Computed values

C6GeSi5 (space group P3m1) was studied in SOGGA, where its theoretical VBM–CBM gap equals 0.00 eV. LaMnP2 (space group R-3m) (in the unit cell of LaTiP2) was studied in SCAN+rVV10, where its theoretical VBM–CBM gap equals 0.00 eV.